Br₃GeRb (#33) by r2SCAN+rVV10 → bulk modulus 14 GPa
Se₃Ta₂ (#12) by DFT-r2SCAN → plasma frequency ωp 1.60 eV, rms band velocity at the Fermi level 2.51 ×10⁵ m/s, ρ0λ product 52.6 ×10⁻¹⁶ Ω m², ωp,min 1.21 eV, maximum plasma frequency 1.78 eV, resistivity × MFP along the best axis 43.5 ×10⁻¹⁶ Ω m²
AuKS₅ (#72) by DFT-r2SCAN → average net Bader charge per K atom 0.86 e, average net Bader charge per Au atom 0.10 e, average net Bader charge per S atom -0.19 e
AgCd₂O₆Pu (#146) by DFT-r2SCAN → CBM effective mass 3.20 mₑ